DFT results

[RPBE//rev-vdW-DF2] reaction Rh(EtCp)(CO)2* → Rh(CO)2* + (EtCp)* on Rh(111) precovered with 5.7 NH per nm², 1.57 nm² cell (remark: DFT didn't follow the whole path): Ea from the adsorbed reactant = 1.97 eV, TS energy vs. gas-phase reactant = 1.82 eV, TS energy shift, covered minus clean surface, gas-referenced = 2.29 eV
[optB88-vdW//rev-vdW-DF2] reaction Hf(CH3)(NH3)Cp2* → Hf(CH3)Cp2* + NH3* on Hf/N-terminated HfN(100) (remark: the same calculation in rev-vdW-DF2 missed its lab check): Ea from the adsorbed reactant = 0.35 eV